Simulation summary

## Mg4Ag11Be in Amm2
r²SCAN results
shear modulus: 22 GPa
Young's modulus: 61 GPa

## Zr2W3Re in R-3m
r²SCAN results
shear modulus: 96 GPa
Young's modulus: 254 GPa

## monoclinic Ba4Ce4O11(O2) in Pm
r²SCAN results
shear modulus: 50 GPa
Young's modulus: 130 GPa

## tetragonal BaNbBi in I4/mmm
r2SCAN+rVV10 results
shear modulus: 15 GPa
Young's modulus: 38 GPa

## trigonal Mg3Ga8As10 in P3m1
r²SCAN results
shear modulus: 39 GPa
Young's modulus: 98 GPa

## Al2PBr3 in I-42d
r²SCAN results
shear modulus: 14 GPa
Young's modulus: 33 GPa

## trigonal RbBa2PCl2 in P-3m1
r2SCAN+rVV10 results
shear modulus: 15 GPa
Young's modulus: 38 GPa

## cubic Sm6Ni16AlSi6 in Fm-3m
r²SCAN results
shear modulus: 60 GPa
Young's modulus: 157 GPa

## cubic Nb16Co16AlGe12Si3 in I-43m
r²SCAN results
shear modulus: 105 GPa
Young's modulus: 268 GPa

## VP2O7 in P21
r2SCAN+U results
shear modulus: 42 GPa
Young's modulus: 105 GPa

## orthorhombic Pb2HfO6 in Pbcn
r2SCAN+rVV10 results
shear modulus: 59 GPa
Young's modulus: 157 GPa

## La2Pt5B2 in P4/mmm
r²SCAN results
shear modulus: 43 GPa
Young's modulus: 116 GPa